Compound & System & Method & Remark & Energy relative to 0.75 rock-salt MgO + 0.25 wurtzite BeO [meV per formula unit] \\
\hline
NaCl-type MgO–BeO superlattice with (001) orientation & 3 and 1 cation planes in turn, stress-free & r²SCAN+rVV10 & not checked against measurements & 300.2 \\
rock-salt MgO with 4 Be for Mg in 16 formula units & one quasi-random cell, stress-free & HSE06 on r²SCAN+rVV10 geometries & not checked against measurements & 290.7 \\